Task: estimate the HSE06 on r²SCAN geometries result for an O atom (bonded to 2 Ga and 1 Zn; 3.02 Å from the defect) at an O vacancy holding one H (charge -1; as H on metal; the missing O was bonded to 3 Ga; nearest metals Ga at 1.7 Å, Ga at 1.8 Å, Ga at 2.2 Å, Zn at 2.9 Å and Ga at 3.1 Å) in amorphous gallium-zinc oxide (2:1 Ga:Zn) (remark: such values missed their lab check; a learned potential made the glass; metals trap two of the electrons).
Answer: C_Q(¹⁷O) 5.81 MHz

Q: What does r²SCAN give for an O atom (bonded to 1 In and 2 Zn at 1.88 to 2.05 Å) in amorphous In-Zn oxide (In:Zn = 2:1) (defect-free, quenched sample 8) (remark: such values missed their lab check; a learned potential made the glass)?
A: The C_Q(¹⁷O) is 4.70 MHz and the asymmetry parameter of the nuclear quadrupole interaction is 0.79.

Task: estimate the r²SCAN result for an O atom (bonded to 1 In, 1 Ga and 1 Zn; 3.30 Å from the defect) at an O vacancy holding one H (charge -1; as H on metal; the missing O was bonded to 2 In and 2 Zn; nearest metals Zn at 1.8 Å, Zn at 1.9 Å, In at 2.4 Å, In at 3.1 Å and Zn at 3.5 Å) in amorphous In-Ga-Zn oxide (In:Ga:Zn = 2:1:3) (remark: such values missed their lab check; a learned potential made the glass; the structure isn't a minimum in HSE06; it may ionize in a larger cell; metals trap two of the electrons, and in HSE06 such forms are almost never as stable as charge +1).
Answer: C_Q(¹⁷O) 3.01 MHz and asymmetry parameter of the nuclear quadrupole interaction 0.55

Task: estimate the HSE06 on r²SCAN geometries result for an O atom (bonded to 1 In and 3 Ga at 1.90 to 2.20 Å) in amorphous indium-gallium oxide (1:5 In:Ga) (quenched, defect-free, sample ID 7) (remark: such values missed their lab check; a learned potential made the glass).
Answer: C_Q(¹⁷O) 3.24 MHz

Task: estimate the HSE06 on r²SCAN geometries result for an O atom (bonded to 2 Ga and 1 Zn at 1.86 to 1.92 Å) in amorphous phase of In-Ga-Zn-O with 1:4:1 cation stoichiometry (quenched, defect-free, sample ID 4) (remark: such values missed their lab check; a learned potential made the glass).
Answer: C_Q(¹⁷O) 5.62 MHz

Task: estimate the r²SCAN result for an O atom (bonded to 2 Ga and 1 Zn at 1.82 to 1.94 Å) in amorphous phase of In-Ga-Zn-O with 2:3:1 cation stoichiometry (quenched, defect-free, sample ID 3) (remark: such values missed their lab check; a learned potential made the glass; the sign means little, as η is near 1).
Answer: C_Q(¹⁷O) -4.42 MHz and asymmetry parameter of the nuclear quadrupole interaction 0.99

Task: estimate the HSE06 on r²SCAN geometries result for an O atom (bonded to 5 In; to 4 In without the defect; 3.02 Å from the defect) at an O vacancy holding one H (charge -1; as H on metal; the missing O was bonded to 3 In and 1 Ga; nearest metals Ga at 1.7 Å, In at 1.9 Å, In at 2.4 Å, In at 2.5 Å and In at 3.6 Å) in amorphous In-Ga oxide (In:Ga = 3:1) (remark: such values missed their lab check; a learned potential made the glass; it may ionize in a larger cell; metals trap two of the electrons, and in HSE06 such forms are almost never as stable as charge +1).
Answer: C_Q(¹⁷O) 2.30 MHz

Q: What does LAK on r²SCAN geometries give for an O atom (bonded to 2 Ga and 1 Zn; 2.38 Å from the defect) at an O vacancy holding two H (charge +2; as one H on metal and a hydroxyl; the missing O was bonded to 3 Ga; nearest metals Ga at 1.8 Å, Ga at 2.0 Å, Ga at 2.2 Å, Ga at 3.1 Å and Zn at 3.6 Å) in amorphous gallium-zinc oxide (5:1 Ga:Zn) (remark: such values missed their lab check; a learned potential made the glass)?
A: The C_Q(¹⁷O) is 5.01 MHz.

Q: What does HSE06 on r²SCAN geometries give for an O atom (bonded to 2 In and 1 Ga; 2.82 Å from the defect) at interstitial H (charge -1; as H on metal; nearest metals In at 1.8 Å, In at 1.9 Å, Zn at 2.8 Å, Ga at 2.9 Å and Zn at 3.2 Å) in amorphous phase of In-Ga-Zn-O with 5:1:3 cation stoichiometry (remark: such values missed their lab check; a learned potential made the glass; usually not the lowest form at this charge)?
A: The C_Q(¹⁷O) is 5.53 MHz.

Task: estimate the HSE06 on r²SCAN geometries result for an O atom (bonded to 2 In and 1 Ga; 3.42 Å from the defect) at an O vacancy with one H 3.7 Å away (charge -1; as H on metal; the missing O was bonded to 1 In and 2 Zn; the metals nearest to the vacant site are In at 1.7 Å, Zn at 1.8 Å, Zn at 1.9 Å, Zn at 2.5 Å and Zn at 3.2 Å) in amorphous InGaZnO4 of low density (5.24 g/cm³) (remark: such values missed their lab check; a learned potential made the glass; metals trap two of the electrons, and in HSE06 such forms are almost never as stable as charge +1).
Answer: C_Q(¹⁷O) 5.71 MHz

Q: What does LAK on r²SCAN geometries give for an O atom (bonded to 2 In and 1 Ga; 3.75 Å from the defect) at an O vacancy (charge +2; the missing O was bonded to 1 In and 2 Ga; nearest metals Ga at 2.0 Å, Ga at 2.3 Å, In at 2.5 Å, Ga at 2.9 Å and Ga at 3.1 Å) in amorphous indium-gallium oxide (1:2 In:Ga) (remark: such values missed their lab check; a learned potential made the glass)?
A: The C_Q(¹⁷O) is -4.31 MHz.

Task: estimate the r²SCAN result for an O atom (bonded to 2 In and 1 Ga at 1.87 to 2.37 Å) in amorphous phase of In-Ga-Zn-O with 3:2:1 cation stoichiometry (quenched, defect-free, sample ID 6) (remark: such values missed their lab check; a learned potential made the glass).
Answer: C_Q(¹⁷O) 4.12 MHz and asymmetry parameter of the nuclear quadrupole interaction 0.21